Calculated properties

- tetragonal V4Mn5Si (P4/mmm): r2SCAN meta-GGA (remark: metallic, and in good metals electrons carry most of the heat) ratio of bulk to shear moduli (K/G) 1.13, speed of sound (longitudinal) 5.82 km s⁻¹, transverse elastic wave velocity vt 3.70 km s⁻¹, average elastic wave velocity vm 4.07 km s⁻¹, Debye temperature (ΘD) 515 K, κph,min 1.3 W/m-K